Computed values

At the hybrid DFT (HSE06) level, amorphous Y₄₀O₆₀ (remark: a learned potential made the glass) shows a computed gap including band-tail states of 5.20 eV.
At the r2SCAN+rVV10 level, amorphous 49.4SiO₂–30.1CaO–11.4B₂O₃–9Al₂O₃ (mol%) (remark: a learned potential made the glass) shows a harmonic specific heat at 500 K of 0.973 J g⁻¹ K⁻¹ and a harmonic specific heat at 600 K of 1.03 J g⁻¹ K⁻¹.
According to DFT (r2SCAN), amorphous Fe₆₀Co₂₄P₁₆ (remark: a learned potential made the glass) has a mass density (ρ) of 7.50 g/cm^3.
According to r2SCAN with HSE06's shift, amorphous Zn61In32Al7 oxide (remark: a learned potential made the glass) has a RI at 633 nm of 2.087.
At the DFT (r2SCAN) level, amorphous Zr₆₂Si₃₈ (remark: a learned potential made the glass) shows a ρ (Kubo-Greenwood, 300 K) of 219 μΩ cm.
At the r2SCAN+rVV10 level, amorphous 58.5HfO₂–39WO₃–2.6La₂O₃ (mol%) (remark: a learned potential made the glass) shows a dielectric constant (electronic part) of 3.99 and a static dielectric constant ε_0 of 14.9.
At the r2SCAN with HSE06's shift level, amorphous As₃₃Ge₃₂Te₃₅ (remark: a learned potential made the glass) shows a RI at 1550 nm of 4.497.
At the r2SCAN+rVV10 level, amorphous Ge₄₀As₂₅S₃₅ (remark: a learned potential made the glass) shows a mass density (ρ) of 4.037 g/cm^3, an E-modulus of 38.780 GPa, a mean coordination number of 3.037, a mean bond length ⟨d⟩ of 2.386 Å and an energy of formation from the elements of -0.081 eV/atom.